Computed values

1. Mo8P5 (#6): r²SCAN plasma frequency 2.9 eV, rms electron speed at EF 0.29 ×10⁶ m/s, ω_log 18 meV, α²F(ω)/ω-weighted RMS phonon energy 24 meV, product λ⟨ω²⟩ of electron-phonon coupling strength and mean-square phonon energy 350 meV², phonon energy ħω where cumulative λ(ω) reaches λ/2 18 meV
2. Mg4Nb2O9 (P-3c1), at 300 K: r²SCAN median mean free path (MFP) of heat-conducting phonons 49 nm, median group velocity of heat-carrying phonons 4.1 km/s, median τph (heat carriers) 11 ps